Simulation summary

an isolated slab with 8 metal-atom layers built from bulk ferroelectric Pca21 HfO2 in the (011) orientation (c as the polar axis, 3 O removed from each side per 37 Å² cell, 2 F added for every O removed) was studied in one-shot HSE06 on r2SCAN+rVV10 orbitals and geometries (remark: not checked against measurements), where its energy of the crystal that it was cut from relative to the bulk monoclinic (P21/c) phase equals 71.9 meV per cation. an isolated slab with 2 metal-atom layers built from bulk ferroelectric Pca21 ZrO2 in the (001) orientation (c-axis polarization, per 27 Å² cell: 1 extra OH⁻ on the positive side, 1 extra H⁺ on the negative side) was studied in one-shot HSE06 on r2SCAN+rVV10 orbitals and geometries (remark: not checked against measurements), where its energy of the crystal that it was cut from relative to the bulk monoclinic (P21/c) phase equals 62.4 meV per cation.